an N vacancy with added 2 H near the interface of Si3N4 on Si(001) (0.1 Å into the Si from interface 1) was studied in HSE06 (remark: one site in one model; not checked against measurements), where its binding energy (positive if bound) relative to 2 separate atoms of interstitial H 4.3 Å into the amorphous Si3N4 (Fermi level at the VBM of Si) equals 0.47 eV, its binding energy (positive if bound) relative to 2 separate atoms of interstitial H 4.3 Å into the amorphous Si3N4 (Fermi level at mid-gap of Si) equals 1.46 eV and its binding energy (positive if bound) relative to 2 separate atoms of interstitial H 4.3 Å into the amorphous Si3N4 (Fermi level at the CBM of Si) equals 2.26 eV.